{"formula": "tetragonal ZrO2", "experiment": "ZrO2 (tetragonal, P42/nmc): smallest direct gap = 5.87 eV (film, nanostructure, 5 nm layers in Al2O3 nanolaminate, Al2O3 absorption subtracted, optical transmission and reflection)", "xc": "HSE06@PBE", "computed minimum vertical band gap [eV]": 6.212}
{"formula": "Ge2N2O(1 1 0) slab", "sg": "No. 44", "case": "5.9 Å slab", "xc": "DFT-HSE06", "CBM depth below vacuum [eV]": 4.67}
{"formula": "Pb2Cs2Br3Cl3", "sg": "No. 69", "xc": "DFT-PBEsol", "remark": "doubtful: the cell and its end members may not have kept one structure", "E_mix (ref. CsPbBr3 and CsPbCl3, both Pm-3m) [meV/atom]": 1.962}
{"formula": "Ga2SeS", "sg": "P3m1", "case": "sheet, 1 layer", "xc": "PBE+D3", "ΔEf [eV/atom]": -0.61}